Simulation summary

Within transition-state theory with Eckart tunneling on ωB97M-V//ωB97X-D3(BJ), the gas-phase oxidative addition Cu(acac) + NH3 → CuH(acac)(NH2) (acac: acetylacetonate) (remark: this method missed its lab check on rates; needs a change of spin, so may be far slower; may be far slower at low pressure; a path in another spin may be far faster) is found to have a log10 of the per-collision reaction efficiency for the triplet channel at 100 °C in the high-pressure limit of -38.9, a log10 of the per-collision reaction efficiency for the triplet channel at 200 °C in the high-pressure limit of -31.5, a log10 of the per-collision reaction efficiency for the triplet channel at 300 °C in the high-pressure limit of -26.6 and a log10 of the per-collision reaction efficiency for the triplet channel at 400 °C in the high-pressure limit of -23.1.
Within transition-state theory with Eckart tunneling on ωB97M-V//ωB97X-D3(BJ), the gas-phase reaction MoH2Cp2 + Si(OOH)(OSiH3)3 → MoH(OOSi(OSiH3)3)Cp2 + H2 (second reactant: a molecular model of a hydroperoxide; surface modeled: silica) (remark: not checked against measurements; another of the model's groups binds in the highest saddle, which may lie too low) is found to have a log10 of the per-collision reaction probability at 100 °C in the high-pressure limit of -24.7, a log10 of the per-collision reaction probability at 200 °C in the high-pressure limit of -21.0, a log10 of the per-collision reaction probability at 300 °C in the high-pressure limit of -18.5 and a log10 of the per-collision reaction probability at 400 °C in the high-pressure limit of -16.8.
Within transition-state theory with Eckart tunneling on ωB97M-V//ωB97X-D3(BJ), the gas-phase ligand exchange B(CH3)3 + SiCl(CH3)3 → BCl(CH3)2 + Si(CH3)4 (remark: not checked against measurements) is found to have a log10 of the per-collision reaction probability at 100 °C in the high-pressure limit of -32.1, a log10 of the per-collision reaction probability at 200 °C in the high-pressure limit of -26.6, a log10 of the per-collision reaction probability at 300 °C in the high-pressure limit of -23.1 and a log10 of the per-collision reaction probability at 400 °C in the high-pressure limit of -20.5.
the gas-phase ligand exchange MoH2(EtCp)2 + SiH3N(CH3)2 → MoH(N(CH3)2)(EtCp)2 + SiH4 was studied in transition-state theory with Eckart tunneling on ωB97M-V//ωB97X-D3(BJ) (remark: not checked against measurements; part of the path wasn't followed, so the barrier may be higher), where its log10 of the per-collision reaction probability at 100 °C in the high-pressure limit equals -38.7, its log10 of the per-collision reaction probability at 200 °C in the high-pressure limit equals -32.2, its log10 of the per-collision reaction probability at 300 °C in the high-pressure limit equals -28.0 and its log10 of the per-collision reaction probability at 400 °C in the high-pressure limit equals -25.0.
Within transition-state theory with Eckart tunneling on ωB97M-V//ωB97X-D3(BJ), the gas-phase protolysis Ti(CH3)Cl3 + HN(CH3)2 → Ti(N(CH3)2)(CH3)Cl2 + HCl (remark: this method missed its lab check on rates) is found to have a log10 of the per-collision reaction probability at 100 °C in the high-pressure limit of -12.3, a log10 of the per-collision reaction probability at 200 °C in the high-pressure limit of -10.7, a log10 of the per-collision reaction probability at 300 °C in the high-pressure limit of -9.7 and a log10 of the per-collision reaction probability at 400 °C in the high-pressure limit of -9.0.
Within transition-state theory with Eckart tunneling on ωB97M-V//ωB97X-D3(BJ), the gas-phase ligand exchange TaCp(CO)4 + AlCl3 → TaCl(CO)4 + AlCpCl2 (remark: not checked against measurements) is found to have a log10 of the per-collision reaction probability at 100 °C in the high-pressure limit of -19.7, a log10 of the per-collision reaction probability at 200 °C in the high-pressure limit of -15.3, a log10 of the per-collision reaction probability at 300 °C in the high-pressure limit of -12.8 and a log10 of the per-collision reaction probability at 400 °C in the high-pressure limit of -11.7.
Within transition-state theory with Eckart tunneling on ωB97M-V//ωB97X-D3(BJ), the vapor-phase conversion of Co(CH2CHCH2)(CO)2 and N2O to CoO(CH2CHCH2)(CO)2 and N2 via oxygen transfer (remark: this method missed its lab check on rates; needs a change of spin, so may be far slower; another path, which needs no crossing of spins, may set the rate; a far lower saddle may exist) is found to have a log10 of the per-collision reaction efficiency for the triplet channel at 100 °C in the high-pressure limit of -15.8, a log10 of the per-collision reaction efficiency for the triplet channel at 200 °C in the high-pressure limit of -13.2, a log10 of the per-collision reaction efficiency for the triplet channel at 300 °C in the high-pressure limit of -11.4 and a log10 of the per-collision reaction efficiency for the triplet channel at 400 °C in the high-pressure limit of -10.1.
Within transition-state theory with Eckart tunneling on ωB97M-V//ωB97X-D3(BJ), the gas-phase proton-transfer ligand exchange between NiCl2 and HN(CH3)2 forming Ni(N(CH3)2)Cl + HCl (remark: this method missed its lab check on rates; the pair may be trapped as a complex) is found to have a log10 of the per-collision reaction probability at 100 °C in the high-pressure limit of -11.5, a log10 of the per-collision reaction probability at 200 °C in the high-pressure limit of -9.9, a log10 of the per-collision reaction probability at 300 °C in the high-pressure limit of -8.8 and a log10 of the per-collision reaction probability at 400 °C in the high-pressure limit of -8.0.
the gas-phase ligand exchange Rh(hfac)(CO)2 + SiH2Cl2 → RhH(CO)2 + SiHCl2OC(CF3)(CHC(CF3)(O)) (hfac: hexafluoroacetylacetonate) was studied in transition-state theory with Eckart tunneling on ωB97M-V//ωB97X-D3(BJ) (remark: not checked against measurements), where its log10 of the per-collision reaction probability at 100 °C in the high-pressure limit equals -17.6, its log10 of the per-collision reaction probability at 200 °C in the high-pressure limit equals -15.3, its log10 of the per-collision reaction probability at 300 °C in the high-pressure limit equals -13.7 and its log10 of the per-collision reaction probability at 400 °C in the high-pressure limit equals -12.6.
Within transition-state theory with Eckart tunneling on ωB97M-V//ωB97X-D3(BJ), the gas-phase reaction HfCp2Cl2 + Si(NH2)4 → Hf(NH2)CpCl2 + Si(NH2)3(cyclo[CHCHCHCHCH]) (second reactant: a molecular model of an amino group; surface modeled: silicon nitride) (remark: not checked against measurements; another of the model's groups binds in the highest saddle, which may lie too low) is found to have a log10 of the per-collision reaction probability at 100 °C in the high-pressure limit of -23.4, a log10 of the per-collision reaction probability at 200 °C in the high-pressure limit of -20.1, a log10 of the per-collision reaction probability at 300 °C in the high-pressure limit of -17.9 and a log10 of the per-collision reaction probability at 400 °C in the high-pressure limit of -16.4.
Within transition-state theory with Eckart tunneling on ωB97M-V//ωB97X-D3(BJ), CrO2Cl2 + SiH3 → CrO2Cl + SiH3Cl (abstraction, gas phase) (remark: not checked against measurements; overstated, as the saddle lies below the reactants) is found to have a log10 of the per-collision reaction probability at 100 °C in the high-pressure limit of -2.9, a log10 of the per-collision reaction probability at 200 °C in the high-pressure limit of -3.0, a log10 of the per-collision reaction probability at 300 °C in the high-pressure limit of -3.1 and a log10 of the per-collision reaction probability at 400 °C in the high-pressure limit of -3.1.
the gas-phase silylation Sc(acac)3 + SiH4 → Sc(SiH3)(acac)2 + Hacac (Hacac: acetylacetone (enol), acac: acetylacetonate) was studied in transition-state theory with Eckart tunneling on ωB97M-V//ωB97X-D3(BJ) (remark: not checked against measurements), where its log10 of the per-collision reaction probability at 100 °C in the high-pressure limit equals -34.1, its log10 of the per-collision reaction probability at 200 °C in the high-pressure limit equals -27.9, its log10 of the per-collision reaction probability at 300 °C in the high-pressure limit equals -23.8 and its log10 of the per-collision reaction probability at 400 °C in the high-pressure limit equals -20.9.
the gas-phase conversion of SiCl(CH3)2(NH2) to SiCl(CH3)(NH2)2 via protonolysis by NH3 with release of CH4 was studied in transition-state theory with Eckart tunneling on ωB97M-V//ωB97X-D3(BJ) (remark: this method missed its lab check on rates), where its log10 of the per-collision reaction probability at 100 °C in the high-pressure limit equals -28.4, its log10 of the per-collision reaction probability at 200 °C in the high-pressure limit equals -23.6, its log10 of the per-collision reaction probability at 300 °C in the high-pressure limit equals -20.4 and its log10 of the per-collision reaction probability at 400 °C in the high-pressure limit equals -18.0.